Computed values

When the band of the C-H stretch of CH2 bonded to C and N (the higher in wavenumber of 2 such; one mode per cell) at the reacting site before the step O-Hf(NEtMe)(OH)2* + H2O → O-Hf(OH)3* + HNEtMe (earlier: Hf(NEtMe)4 binds at O-H and loses NEtMe as HNEtMe, then H2O replaces the grafted group's NEtMe with OH, releasing HNEtMe (twice)) on OH-terminated α-cristobalite SiO2(101) with 4.9 single Si-OH groups per nm² (computational cell 1.6 nm² in area) is calculated with rev-vdW-DF2 (remark: not checked against measurements), the infrared intensity per cell for polarization perpendicular to the surface is 0.8 km/mol. We ran r2SCAN+rVV10 on the band of the symmetric B-H stretch of BH2 bonded to two Ge (one mode per cell) at the reacting site after the step BH3(g) → BH2* + H* (at the two atoms of one dimer (bare Ge and bare Ge)) on clean Si(001)-(2×1) surface (computational cell 2.4 nm² in area) (remark: not checked against measurements; the product may have lower forms) and found that its infrared intensity per cell for polarization perpendicular to the surface is 17 km/mol. When the band of the antisymmetric Hf-N stretch of NH2 bonded to Hf (mixed with the rock of NH2 bonded to Hf; the lower in wavenumber of 2 such; one mode per cell) at the reacting site after the step N-H* + N-Hf(NH2)3* → (N)2Hf(NH2)2* + NH3 (earlier: HfCl4 binds at N-H and loses Cl as HCl, then NH3 replaces the grafted group's Cl with NH2, releasing HCl (three times)) on β-Si3N4(0001) with 6.0 NH2/nm² and 6.0 NH/nm² (computational cell 1.5 nm² in area) is calculated with GGA-PBEsol (remark: not checked against measurements; the product may have lower forms), the infrared intensity per cell for polarization perpendicular to the surface is 14 km/mol.